[LDA] monoclinic (P21/c) ZrO2 with Al on 6.25% of the cation sites, Ge on 3.12% of the cation sites and compensating vacancies on 1.56% of the O sites, stress-free, one quasi-random Zr29Al2GeO63 cell (remark: not checked against measurements): calculated band gap (counting any defect levels) = 3.45 eV
[transition-state theory on RPBE with r²SCAN+rVV10's prefactor] one Cu atom adsorbed on (2×1)-O/Mo(110) with 1/2 ML O at 3-fold hollow sites (remark: the same calculation in r2SCAN+rVV10 missed its lab check on barriers): rate per path of hopping in the easiest direction (25 °C) = 7.6e+07 s⁻¹, rate per path of hopping in the easiest direction (100 °C) = 5.9e+08 s⁻¹, rate per path of hopping in the easiest direction (250 °C) = 6.1e+09 s⁻¹, rate per path of hopping in the easiest direction (400 °C) = 2.2e+10 s⁻¹
[HSE06 on r²SCAN geometries] InGaZnO₄ (amorphous, low density, 5.53 g/cm³), Ga atom (bonded to 4 O; 3.76 Å from the defect) at an O vacancy holding one H (charge -1; as H on metal; the missing O was bonded to 1 Ga and 2 Zn; nearest metals Ga at 1.8 Å, Zn at 2.1 Å, Zn at 2.6 Å, In at 2.9 Å and Ga at 3.1 Å) (remark: such values missed their lab check; a learned potential made the glass; the structure isn't a minimum in HSE06; it may ionize in a larger cell; metals trap two of the electrons, and in HSE06 such forms are almost never as stable as charge +1; includes a lasting rearrangement of the glass): quadrupole coupling C_Q of ⁷¹Ga = -13.6 MHz
[ωB97X-D3(BJ)] gaseous PCl2(OEt), name: dichloro(ethoxy)phosphine: P-Cl distance (center to ligand) = 2.071 Å, P-O distance = 1.589 Å, Cl-P-Cl angle = 98 degrees, Cl-P-O angle = 102 degrees
[a collision-limit estimate on CCSD(T)//PBE0-D3(BJ)] the gas-phase reaction GaF2Cl → GaF2 + Cl (remark: not checked against measurements): log10 of an upper bound on the high-pressure rate constant in s⁻¹ (200 °C) = -27.8, log10 of an upper bound on the high-pressure rate constant in s⁻¹ (300 °C) = -20.0, log10 of an upper bound on the high-pressure rate constant in s⁻¹ (400 °C) = -14.6
[ωB97M-V//r²SCAN+rVV10] Si₂Cl₆ adsorbate on the (101) surface of α-cristobalite SiO₂ bearing 2.4 Me3SiO– and 2.4 OH groups per nm², molecular adsorption, coverage 0.61 nm⁻² (remark: not checked against measurements; distant slab atoms move, so it may depend on the cell's size; one of several forms of this termination): adsorption energy (negative if bound) = -0.59 eV
[r²SCAN+rVV10] m-HfO₂ (110) slab in vacuum (P21/c, 8 cation layers), after replacement of 1 O with 1 NH per 38 Å² on each of the two surfaces (remark: not checked against measurements; sensitive to the arrangement of H; the k-mesh can miss a band edge): electron affinity (from the bulk band edge, mean of both faces) = 1.35 eV
[harmonic transition-state theory on RPBE//rev-vdW-DF2] dissociation of adsorbed CHNH into adsorbed CH and NH on the Al-terminated RuAl(100) surface: log10 of the forward rate constant in s⁻¹ (200 °C) = -2.2, log10 of the forward rate constant in s⁻¹ (300 °C) = 0.5, log10 of the forward rate constant in s⁻¹ (400 °C) = 2.4, log10 of the backward rate constant in s⁻¹ (300 °C, per site at unit coverages) = 5.0
[transition-state theory on optB88-vdW//r²SCAN+rVV10] pristine TiN(100), reaction Ru(chd)(CO)3 → Ru(chd)(CO)2* + CO* (Ru(chd)(CO)3 = tricarbonyl(1,3-cyclohexadiene)ruthenium) at a full inhibitor layer of pyridine (bound by pyridine → C5H4N* + ½ H2; 4.5 per nm²), 1.78 nm² surface unit cell, gas-phase pressure of 10 Pa (remark: not checked against measurements; a by-product's leaving isn't counted; a higher saddle may lie on the way; from a constrained structure, not a true saddle; its electronic state is in doubt; the product can fall back, so it assumes a further step that takes 1 s; with estimated vibrations): log10 of the net rate per site in s⁻¹, ignoring competing reactions (150 °C) = -25.2, log10 of the net rate per site in s⁻¹, ignoring competing reactions (250 °C) = -23.3, log10 of the net rate per site in s⁻¹, ignoring competing reactions (350 °C) = -22.0
[LAK on r²SCAN geometries] InGaZnO4 (R3m) with F on 1.56% of the O sites (7.7×10²⁰ cm⁻³), crystal with Ga and Zn in separate layers, periodic array of neutral dopants, site beside 1 Ga and 3 Zn, at the undoped r2SCAN lattice, site symmetry 3m, no spin-orbit coupling (remark: not checked against measurements; another form is close in energy, and other methods may prefer it): Fermi level above the conduction band edge = 0.965 eV
[ωB97M-V//PBE0-D3(BJ)] the gas-phase reaction Se(iPr)2 → Se(iPr) + iPr: bond dissociation enthalpy at 298 K = 258.9 kJ/mol, Gibbs energy of reaction at 298 K and 1 bar = 198 kJ/mol, Gibbs energy of reaction at 500 K and 1 bar = 156 kJ/mol, Gibbs energy of reaction at 700 K and 1 bar = 114 kJ/mol
[r²SCAN molecular dynamics] bare W(100) slab, one impact of a neutral 15 eV He atom, incident along the normal, on a line that passes 0.90 Å from W at the top and 1.31 Å from W 1.5 Å below the top, slab at 0 K (remark: one trajectory, not a mean): greatest depth of the He (below the host's highest atom, negative above it) = -0.37 Å, closest approach of the projectile to any W atom = 1.22 Å, greatest recoil energy of any of the slab's W atoms = 0.48 eV
[rev-vdW-DF2//r²SCAN+rVV10] amorphous TiO₂ with 4.1 OH per 100 Å² of surface, reaction [C5H5N]H* + Ru(EtCp)2 → [C5H5N]Ru(EtCp)* + EtCpH (Ru(EtCp)2 = bis(ethylcyclopentadienyl)ruthenium) at a full inhibitor layer of pyridine (bound by pyridine + H* → C5H6N*; 1.4 per nm²), less one molecule per cell,, surface cell area 1.46 nm² (remark: not checked against measurements; one patch of a glass that a learned potential made): transition-state energy (relative to the separated reactants) = 1.22 eV, activation barrier (from the adsorbed state) = 2.03 eV, reaction energy (from the separated reactants to the adsorbed products) = 0.27 eV, reaction energy (from the separated reactants to the separated products) = 0.91 eV
[HSE06 on r²SCAN geometries] a-In-Zn-O (cation ratio In:Zn = 1:3), H atom (neighbours Zn at 1.72 Å (which has 4 O), Zn at 2.02 Å (4 O), Zn at 2.02 Å (4 O); nearest O at 2.13 and 2.39 Å) with the most spin in its sphere at interstitial H (charge 0; as H on metal; nearest metals Zn at 1.7 Å, Zn at 2.0 Å, Zn at 2.0 Å, Zn at 2.7 Å and Zn at 3.1 Å) (remark: a learned potential made the glass; the structure isn't a minimum in HSE06; this form is never the stable one in HSE06): net s spin on the atom (in its PAW sphere) = 0.218 electrons
[B2GP-PLYP-D3(BJ)//ωB97X-D3(BJ)] the gas-phase dissociative ionization e⁻ + BMe2(OiPr) → BMe(OiPr)⁺ + CH3 + 2 e⁻ (remark: not checked against measurements): thermochemical threshold energy at 0 K = 9.62 eV
[a collision-limit estimate on ωB97M(2)//PBE0-D3(BJ)] gas-phase reaction SiF3(NHEt) → SiF3 + NHEt (remark: not checked against measurements): log10 of an upper bound on the high-pressure rate constant in s⁻¹ (200 °C) = -33.1, log10 of an upper bound on the high-pressure rate constant in s⁻¹ (300 °C) = -24.0, log10 of an upper bound on the high-pressure rate constant in s⁻¹ (400 °C) = -17.6
[r²SCAN+rVV10] Si(001)-(2×1):H surface, apart from the reacting sites, reaction Si2H5* + H* → SiH2* + SiH4(g) (elimination from an adsorbed fragment; the group's SiH3 leaves with the other site's H) at neighbouring atoms of two dimers in one row (Ge-Si2H5 and Ge-H), 2.36 nm² supercell (remark: not checked against measurements): reaction energy (to the separated products) = 1.06 eV, reaction energy (to the adsorbed products, before desorption) = 0.83 eV, desorption energy of the gaseous product = 0.23 eV
[r²SCAN-D4//PBE0-D3(BJ)] the gas-phase reaction [ZnMe(OtBu)]2 → 2 ZnMe(OtBu) (remark: not checked against measurements): dissociation enthalpy at 298 K = 156.8 kJ/mol
[r²SCAN+rVV10] β-Si3N4(0001) with 6.0 NH2 and 6.0 NH per nm², etch step (*N)2(*NH)Si(OH) + H2O(g) → (*N)2Si(OH)2···*NH2 (H2O adding across the Si-N back bond (to *NH), with a neighbouring group of the surface as the proton's relay), 1.50 nm² cell: highest occupied level of the slab (before the step, relative to vacuum) = -4.49 eV, lowest unoccupied level of the slab (before the step, relative to vacuum) = -0.58 eV, change in the cell's outward dipole (at the transition state, from the surface before the step) = 0.20 e Å
[G0W0 from r²SCAN + r²SCAN+rVV10 relaxation energies] h-boron nitride, Ruᵢ (remark: a lower state may be missing; less sure for a partly filled d or f shell; the host's gap may be too narrow; not converged with the cell's size; not checked against measurements): transition level above valence band (-1/-2) = 5.45 eV
[r2SCAN] amorphous InGaZnO_x (In/Ga/Zn molar ratio 3/1/2), metal with a share of the trapped electrons at an O vacancy holding one H (charge -1; with two electrons trapped on metals) (remark: such values missed their lab check, which had only other elements; a learned potential made the glass; most sites may ionize in a larger cell; some sites include a lasting rearrangement of the glass; most sites are probably less stable than at charge +1): size of the quadrupole coupling C_Q of ¹¹⁵In (mean over the 4 sites where it's bonded to 5 O) = 227 MHz
[B2GP-PLYP-D3(BJ)//ωB97X-D3(BJ)] gas-phase dissociative electron attachment e⁻ + GeH2(OMe2) → GeH(OMe2) + H⁻ (remark: not checked against measurements): thermochemical threshold energy at 0 K = 2.42 eV
[rev-vdW-DF2] reaction Ir(EtCp)(cod)(g) + 15 HCOOH(g) → Ir(s) + 30 CO(g) + 51/2 H2(g), cod: 1,5-cyclooctadiene (remark: this method missed its lab check, putting depositions too far uphill): electronic reaction energy = 37.64 eV, reaction free energy with each gas at 1 bar (200 °C) = 4.61 eV, reaction free energy with each gas at 1 bar (300 °C) = -0.89 eV, reaction free energy with each gas at 1 bar (400 °C) = -6.43 eV
[rev-vdW-DF2//r²SCAN+rVV10] bare copper(111), inhibitor layer of 1-hexene (bound by BuCHCH2 → C6H11* + ½ H2), surface cell area 1.48 nm² (remark: r2SCAN+rVV10 missed its lab check on layers' densities and losses): reaction energy per added molecule (from 0 to 0.7 per nm²) = -0.03 eV, reaction energy per added molecule (from 0.7 to 1.3 per nm²) = -0.04 eV, reaction energy per added molecule (from 1.3 to 2 per nm²) = -0.04 eV
[PBE0-D3(BJ)] the gas-phase reaction SiCl3Br → SiCl2Br + Cl: Si-Cl distance to the leaving ligand in the reactant = 2.024 Å, total Wiberg-Mayer bond order to the leaving ligand = 0.90, relaxed force constant of the bond that breaks = 304 N/m, Bader charge on the leaving ligand in the reactant = -0.74 e, electronic dissociation energy to unrelaxed fragments = 444 kJ/mol
[PBE0-D3(BJ)] gaseous AlCl3(AsH3): dipole moment = 5.23 D, HOMO energy = -8.71 eV, calculated HOMO-LUMO gap = 7.59 eV, zero-point energy = 77.2 kJ/mol, standard entropy at 298 K = 399 J/(mol K), harmonic wavenumber of the strongest infrared band = 575 cm-1
[rev-vdW-DF2//r²SCAN+rVV10] Zr(NMe2)4 adsorbed on Si(110), with one H on each top Si atom, molecular adsorption, coverage 0.80 nm⁻² (remark: not checked against measurements): adsorption energy (negative if bound) = -0.57 eV
[r2SCAN] amorphous InGaZnO_x (In/Ga/Zn molar ratio 2/1/2), Ga atom (bonded to 4 O; 3.27 Å from the defect) at interstitial H (charge -1; as a hydroxyl; nearest metals Ga at 2.3 Å, In at 2.4 Å, In at 2.6 Å, Zn at 2.7 Å and In at 2.9 Å) (remark: not checked against measurements; a learned potential made the glass; metals trap two of the electrons, and in HSE06 such forms are almost never as stable as charge +1; without the cell's charged background, about 0.2 eV higher per unit of positive charge; with the core hole its sign may differ): initial-state Ga 1s binding-energy shift (relative to its element's mean in the defect-free film) = 0.22 eV, initial-state Ga 1s binding-energy shift (relative to the same atom without the defect) = 0.09 eV
[PBEsol on rescaled r²SCAN geometries] dimolybdenum nitride (Mo₂N) (space group I4₁/amd, tetragonal): bulk density of states at the Fermi level = 0.718 states/(eV atom)
[r²SCAN with HSE06 band edges] WO3 (space group P21/c), interstitial P, in the growth that favours it most, with chemical potentials relative to the elements of -2.79 eV for P (remark: a lower state may be missing; an unsure finite-size correction; not checked against measurements): formation energy with Fermi level at valence band top (charge +5) = -10.63 eV, formation energy with Fermi level in mid gap = -2.86 eV
[r²SCAN ΔSCF on r²SCAN+rVV10 geometries] hydroxylated α-Al2O3(0001), with 15.3 bridging OH per nm², C atom (bonded to 2 H, C and In; one of 3 alike) of intact adsorbed InEt3, coverage 0.73 per nm² (remark: its lab check passed, but had no case like this): core-level C 1s binding energy (from the vacuum level of the adsorbate-free surface, calibrated to one measured line) = 287.90 eV
[HSE06] V_O near the a-HfO₂/a-Al₂O₃ interface, a-HfO₂ side, 1.7 Å from interface 2, local coordination 1 Al + 2 Hf (remark: one site in one model; the carrier is trapped on other atoms nearby; this method missed its lab check): isotropic Hf-177 hyperfine coupling of the atom with the most spin (charge state +1) = 181.2 MHz